| Crystal | Space group | Case | Functional | Result |
|---|---|---|---|---|
| Hf2TiSi2 | P4/mbm | - | PBEsol | DOS near EF (about ±0.2 eV) 0.867 states/eV per atom; polycrystalline shear modulus in the Voigt-Reuss-Hill approximation 105.6 GPa; Hill Young's modulus EH 257.7 GPa; c11 294.8 GPa; c12 74.19 GPa; c13 106.0 GPa |
| YPd3Au4(100) slab | Immm | d_slab = 7.9 Å | r2SCAN | DOS near EF (about ±0.2 eV) 0.361 states/eV per atom |